Simulation summary

α-cristobalite SiO₂(101) surface with 4.9 single silanol groups per nm², band of the bend of OH bonded to Si (mixed with the Si-O stretch of OH bonded to Si; motion of the slab's own bonds; the higher in wavenumber of 2 such; 2 modes per cell) at the reacting site before the step O-SiMe3* + SiCl4 → O-SiCl3* + SiMe3Cl (earlier: SiMe3(NMe2) binds at O-H and loses NMe2 as HNMe2), 1.6 nm² cell / rev-vdW-DF2 (remark: such values missed their lab check in r2SCAN+rVV10) / harmonic wavenumber (intensity-weighted mean): 965 cm-1
cubic diamond (C), S_C-Cᵢ complex, charge +2, C1 symmetry, local vibrational mode: the 3rd highest of 3 found about its light atoms, mostly of atoms other than the defect's C / PBEsol at r²SCAN's lattice / harmonic wavenumber: 1476 cm-1
clean (001) surface of Si₀.₅Ge₀.₅, 2×1-reconstructed, band of the umbrella of CH3 bonded to Si (one mode per cell) at the reacting site after the step SiH3CH3(g) → SiH2CH3* + H* (at the two atoms of one dimer (bare Si and bare Si)), 2.5 nm² cell / rev-vdW-DF2 (remark: the product may have lower forms) / harmonic wavenumber: 1233 cm-1
amorphous Si₃N₄ surface carrying 4.3 × 10¹⁴ NH₂/cm² and 4.3 × 10¹⁴ NH/cm², band of the antisymmetric N-H stretch of hydrogen-bonded NH2 bonded to Si (one mode per cell) at the reacting site after the step N-H* + SiMe3(NMe2) → N-SiMe3* + HNMe2, 1.2 nm² cell / r²SCAN+rVV10 (remark: such values missed their lab check in r2SCAN+rVV10; one small patch, and a learned potential made the glass; the product may have lower forms) / harmonic wavenumber: 3597 cm-1 / harmonic wavenumber with D in place of H: 2650 cm-1
GaN, Sc_Ga-Nᵢ complex, charge +2, Cs symmetry, local vibrational mode: the 3rd highest of 3, in a phonon gap / RPBE at r²SCAN's lattice (remark: its lab check passed, but had no case like this) / harmonic wavenumber: 389 cm-1
Si(100)-(2×1), with one H on each dimer atom, band of the Si-H stretch of SiH bonded to three Si (3 modes per cell) at the reacting site after the step Si-H* + Hf(OMe)4 → Si-Hf(OMe)3* + MeOH, 1.2 nm² cell / PBEsol (remark: the product may have lower forms) / harmonic wavenumber (intensity-weighted mean): 2068 cm-1
2H-WSe2 (P63/mmc), Re on W's site next to interstitial H, 2H polytype, at the measured lattice, charge +1, C2v symmetry, local vibrational mode: the 2nd highest of 3 / RPBE / harmonic wavenumber (72-site cell, one k-point): 1035 cm-1
HfZrO₄ (Pc), C_O-Ga_Hf complex, polar orthorhombic phase, Hf and Zr in alternate (001) planes, charge +3, at a 3-fold site of O, C1 symmetry, local vibrational mode: the highest of 4 / RPBE at r²SCAN's lattice (remark: its lab check passed, but had no case like this; the structure may be metastable in r2SCAN) / harmonic wavenumber: 1108 cm-1
amorphous InGaZnO₄ surface carrying 6.9 × 10¹⁴ OH/cm², band of the antisymmetric W-F stretch of F bonded to W (the higher in wavenumber of 2 such; 2 modes per cell) at the reacting site after the step O-WF5* + H2O → O-WF4(OH)* + HF (earlier: WF6 binds at O-H and loses F as HF), 1.2 nm² cell / r²SCAN+rVV10 (remark: such values missed their lab check in r2SCAN+rVV10; one small patch, and a learned potential made the glass; the product may have lower forms; less sure, as it couples to atoms that were held) / harmonic wavenumber (intensity-weighted mean): 572 cm-1 / harmonic wavenumber with D in place of H: 568 cm-1
GaAs, Se_As-Hᵢ complex, charge 0, C3v symmetry, local vibrational mode: the highest of 2, mainly a stretch of Ga-H / PBEsol at r²SCAN's lattice / harmonic wavenumber (64-site cell, one k-point): 1597 cm-1
hydroxylated monoclinic HfO2(001), with 7.6 bridging OH per nm², band of the O-H stretch of weakly hydrogen-bonded OH bonded to two Hf (one mode per cell) at the reacting site after the step O-H* + MoO2Cl2 → O-MoO2Cl* + HCl, 1.1 nm² cell / r²SCAN+rVV10 (remark: such values missed their lab check in r2SCAN+rVV10; the product may have lower forms) / harmonic wavenumber: 3733 cm-1 / harmonic wavenumber with D in place of H: 2718 cm-1
HfSiO4 (I41/amd), B on Si's site next to Si on Hf's site, charge -1, Cs symmetry, local vibrational mode: the 3rd highest of 3, in a phonon gap / r2SCAN (remark: its lab check passed, but had no case like this) / harmonic wavenumber: 796 cm-1 / harmonic wavenumber (96-site cell, one k-point): 794 cm-1 / harmonic wavenumber (¹⁰B in place of ¹¹B at the defect's B): 807 cm-1
GaP, N_P-Hᵢ complex, charge 0, C3v symmetry, local vibrational mode: the 3rd highest of 4, 2-fold degenerate / HSE06 at r²SCAN's lattice / harmonic wavenumber (64-site cell, one k-point): 486 cm-1
hexagonal GeO₂, N_O-N_O complex, charge +1, C1 symmetry, local vibrational mode: the 3rd highest of 5, in a phonon gap / r2SCAN (remark: its lab check passed, but had no case like this) / harmonic wavenumber: 787 cm-1 / harmonic wavenumber (¹⁵N in place of ¹⁴N at both of the defect's N): 774 cm-1 / harmonic wavenumber (¹⁸O in place of ¹⁶O at a nearby O): 762 cm-1
m-ZrO₂, C_O-Sr_Zr complex, charge +2, at a 3-fold site of O, C1 symmetry, local vibrational mode: the 2nd highest of 3, an asymmetric O-C-O stretch / HSE06 at r²SCAN's lattice (remark: its lab check passed, but had no case like this; the structure may be metastable in r2SCAN) / harmonic wavenumber: 1267 cm-1
clean Ir(111), band of the symmetric Ir-Si stretch of Si bonded to two C and two Ir (mixed with the skeletal bend at Si bonded to two C and two Ir; one mode per cell) at the reacting site after the step SiMe3* → SiMe2* + Me* (earlier: SiMe3(NMe2) dissociates at its bond to NMe2), 1.0 nm² cell / rev-vdW-DF2 (remark: such values missed their lab check in r2SCAN+rVV10; the product may have lower forms) / harmonic wavenumber: 331 cm-1
clean Mo(110), band of the rock of CH3 bonded to Pt (the higher in wavenumber of 2 such; one mode per cell) at the reacting site after the step Pt(MeCp)Me3 → Pt(MeCp)Me2* + Me*, 1.1 nm² cell / r²SCAN+rVV10 (remark: such values missed their lab check in r2SCAN+rVV10; other bonds also changed, which the equation doesn't show; the product may have lower forms) / harmonic wavenumber: 803 cm-1 / harmonic wavenumber with D in place of H: 601 cm-1
hydroxylated (0001) surface of α-Al₂O₃ at a bridging OH coverage of 15.3 nm⁻², gain peak (mostly the umbrella of CH3 bonded to Al; the higher in wavenumber of 2 such) in the infrared difference spectrum (after less before, reacting groups only, field normal to the surface, 20 cm-1 line width) of the step O-SiMe3* + Al2Me6 → O-Al2Me5* + SiMe4 (earlier: SiMe3(NMe2) binds at O-H and loses NMe2 as HNMe2), 1.4 nm² cell / r²SCAN+rVV10 (remark: such values missed their lab check in r2SCAN+rVV10; the product may have lower forms) / harmonic wavenumber: 1226 cm-1
adsorbate-free β-Ga₂O₃(010) surface, band of the antisymmetric deformation of CH3 bonded to Si (mixed with the umbrella of CH3 bonded to N; 6 modes per cell) at the reacting site after the step SiMe3(NMe2) → SiMe3* + NMe2*, 1.4 nm² cell / r²SCAN+rVV10 (remark: such values missed their lab check in r2SCAN+rVV10; the product may have lower forms) / harmonic wavenumber (intensity-weighted mean): 1454 cm-1 / harmonic wavenumber with D in place of H: 1049 cm-1
hexagonal La₂O₃, Si_La-Hᵢ complex, charge +2, C1 but nearly Cs symmetry, local vibrational mode: the 5th highest of 7, mainly a stretch of O-Si / r2SCAN (remark: its lab check passed, but had no case like this; may depend on the cell's size and k-points) / harmonic wavenumber: 806 cm-1 / harmonic wavenumber (³⁰Si in place of ²⁸Si at the defect's Si): 801 cm-1 / harmonic wavenumber (¹⁸O in place of ¹⁶O at an O 1.67 Å from the defect's Si): 776 cm-1
clean Ru(0001), band of the antisymmetric N-H stretch of NH2 bonded to two Ru (2 modes per cell) at the reacting site after the step N2H4 → NH2* + NH2* (N2H4 dissociates at its N-N bond), 1.0 nm² cell / rev-vdW-DF2 (remark: such values missed their lab check in r2SCAN+rVV10; the product may have lower forms) / harmonic wavenumber (intensity-weighted mean): 3386 cm-1
wurtzite ZnO (P63mc), Al on Zn's site next to Cu on Zn's site, charge 0, C1 symmetry, local vibrational mode: the 2nd highest of 7, mainly a stretch of O-Al / HSE06 at r²SCAN's lattice (remark: its lab check passed, but had no case like this; the structure may be metastable in r2SCAN) / harmonic wavenumber: 688 cm-1
InP, P_In-Va_In complex, charge -1, Cs symmetry, local vibrational mode: the 7th highest of 10 found about its light atoms, mostly of atoms other than the defect's P, in a phonon gap / r2SCAN (remark: its lab check passed, but had no case like this; further local modes may be missing) / harmonic wavenumber: 259 cm-1